Compound; Space group; System; Method; Remark; net spin moment [μB per atom]
Ca2V3O8; C2/m; +0.75% biaxial strain in the (001) plane; hybrid DFT (HSE06); -; 0.2
IrSi4O10; P4/ncc; on the lattice of CoSi4O10; HSE06+D3; -; 0.2
PdCo2PtGe2; No. 38; at 3 gigapascals; DFT (r2SCAN); -; 0.0
Sr2HfMoO6; No. 225; constrained to the Ba2HfMoO6 lattice; DFT (r2SCAN); doubtful: the cells may be in different spin or electronic states, so their differences needn't come from the stated change; 0.2
FeZn2InN; No. 123; -; rMGGAC; not the ground state; 0.6
YTiF6; No. 225; +1% biaxial strain in (110), no Poisson relaxation; DFT (r2SCAN); -; 0.1
Fe6Cu3PdNi2; No. 123; (001)-plane biaxial strain: -2.25%; HISS; -; 1.7
LiCu2F6; No. 150; -; LAK; -; 0.3
CrCoGe; No. 194; -; DFT (PBEsol); -; 0.7
LaCeNi2Bi2; P-4m2; -; DFT (PBEsol); -; 0.1
Fe7Sn; No. 139; constrained to the Fe7Ge lattice; DFT (r2SCAN); -; 2.3
Co5Ni2; No. 139; at 2 gigapascals; DFT (r2SCAN); -; 1.5